Within r2SCAN+D3(BJ), the (100) surface of Sr2CeO4 (Pbam) (12.1 Å film) is found to have an IP of 5.14 eV.
a (100)-oriented Co5 Fe2 Ge1 surface (Pbam, orthorhombic) (thickness t = 12.2 Å) was studied in DFT (PBEsol), where its work function φ equals 4.31 eV.